Computed values

## C4H10Se (P21), 4 GPa
DFT-LDA results
hole conductivity effective mass (directional harmonic mean): 3.416 mₑ

## CaZnO2 (Pmmn)
revTPSS results
hole conductivity effective mass (directional harmonic mean): 0.873 mₑ

## Y4Hf3Si3O18 (Cm), in the Y4Hf3Ti3O18 lattice
r2SCAN+rVV10 results
remark: doubtful
hole conductivity effective mass (directional harmonic mean): 2.132 mₑ

## Sn2Cd3SeTe4 (Cm)
v2-sregTM results
hole conductivity effective mass (directional harmonic mean): 0.592 mₑ

## C9H11NS3 (P1)
r2SCAN+rVV10 results
hole conductivity effective mass (directional harmonic mean): 2.888 mₑ

## Rb5CuBiAs (rubidium copper bismuth arsenide) (R3m)
GGA-PBEsol results
hole conductivity effective mass (directional harmonic mean): 1.071 mₑ

## CH7N7O4 (Pc)
DFT-LDA results
remark: doubtful
hole conductivity effective mass (directional harmonic mean): 4.625 mₑ

## C7BrF4N (Pna21), 4 GPa
rVV10 results
hole conductivity effective mass (directional harmonic mean): 2.367 mₑ

## PbMg2S3 (lead magnesium sulfide) (P3m1)
r²SCAN results
hole conductivity effective mass (directional harmonic mean): 1.189 mₑ

## Ba2Bi2O5 (barium bismuth oxide) (P21/c), [010] axis strained uniaxially by +0.75%
r²SCAN results
hole conductivity effective mass (directional harmonic mean): 1.474 mₑ
strain energy: 0.218 meV atom⁻¹
axial stress under uniaxial loading (tensile positive): 0.556 GPa

## CsRbCaFeH6 (P3m1)
rSCAN results
remark: doubtful
hole conductivity effective mass (directional harmonic mean): 6.889 mₑ

## Sc2Ga4AlInO12 (C2)
r²SCAN results
remark: doubtful
hole conductivity effective mass (directional harmonic mean): 2.385 mₑ

## Pb2CaB6O12 (R-3)
GLLB-SC results
hole conductivity effective mass (directional harmonic mean): 1.873 mₑ

## Hg3Zn2S5 (mercury zinc sulfide) (Cm)
r²SCAN results
hole conductivity effective mass (directional harmonic mean): 0.226 mₑ

## magnesium selenide (R3m)
GGA-PBEsol results
hole conductivity effective mass (directional harmonic mean): 0.528 mₑ

## C9H11ClN2O (P-1), 2 GPa
r2SCAN+D4 results
remark: doubtful
hole conductivity effective mass (directional harmonic mean): 1.668 mₑ

## carbon disulphide (Cmce)
DFT-LDA results
remark: doubtful: it relaxed to a cell whose proportions differ from the given one's by over 8%
hole conductivity effective mass (directional harmonic mean): 0.926 mₑ

## Li5SbO5 (C2/m)
DFT-LDA results
hole conductivity effective mass (directional harmonic mean): 1.425 mₑ

## Ga2Al5Sb7 (gallium aluminum antimonide) (R3m)
r2SCAN+rVV10 results
hole conductivity effective mass (directional harmonic mean): 0.160 mₑ

## 2H-YCuO2 (P63/mmc), -1.5% biaxial strain in the (0001) plane
r²SCAN results
remark: doubtful
hole conductivity effective mass (directional harmonic mean): 4.639 mₑ

## CdAuF5 (cadmium gold fluoride) (P-1), biaxially strained by -2.25% in the (001) plane
GGA-PBEsol results
hole conductivity effective mass (directional harmonic mean): 1.912 mₑ
strain energy: 3.596 meV atom⁻¹
avg. in-plane stress (+ = tension): -1.611 GPa

## HgGa4As4S (R3m), biaxially strained by +1.2% in the (10-10) plane
r²SCAN results
hole conductivity effective mass (directional harmonic mean): 0.090 mₑ
strain energy: 2.885 meV atom⁻¹
avg. in-plane stress (+ = tension): 1.702 GPa

## ScSbSe3, freestanding sheet, biaxially strained in plane by -0.8%
GGA-PBEsol results
hole conductivity effective mass (directional harmonic mean): 0.374 mₑ
strain energy: 1.242 meV atom⁻¹
mean in-plane stress (σxx + σyy)/2 (negative in compression): -0.817 N/m

## SnHg3S4 (tin mercury sulfide) (P-43m), biaxially strained by -1% in the (001) plane
DFT-LDA results
remark: doubtful: the gap is so narrow that the bands may be inverted
hole conductivity effective mass (directional harmonic mean): 0.943 mₑ

## sodium aurate (Cmcm), +3% strain along [010], no Poisson relaxation
AM05 results
hole conductivity effective mass (directional harmonic mean): 2.145 mₑ
strain energy: 4.756 meV atom⁻¹
axial stress under uniaxial loading (tensile positive): 3.123 GPa

## PbB2Te4 (I422)
AM05 results
hole conductivity effective mass (directional harmonic mean): 0.311 mₑ

## PbCaSn2O6 (P4/mmm)
r²SCAN results
remark: doubtful
hole conductivity effective mass (directional harmonic mean): 1.432 mₑ

## LiScRhSb (F-43m)
DFT-LDA results
hole conductivity effective mass (directional harmonic mean): 0.371 mₑ

## KZnCoH6 (potassium zinc cobalt hydride) (P312)
GGA-PBEsol results
hole conductivity effective mass (directional harmonic mean): 2.440 mₑ

## Lu3IrO6 (lutetium iridium oxide) (R-3), in the Sc3IrO6 lattice
r²SCAN results
remark: doubtful
hole conductivity effective mass (directional harmonic mean): 1.987 mₑ

## hexagonal strontium nickelate, [1-100] axis strained uniaxially by +1.5%
HISS results
remark: doubtful
hole conductivity effective mass (directional harmonic mean): 1.925 mₑ

## wollastonite-type calcium metagermanate, biaxially strained by +2.4% in the (001) plane
r²SCAN results
remark: doubtful
hole conductivity effective mass (directional harmonic mean): 5.700 mₑ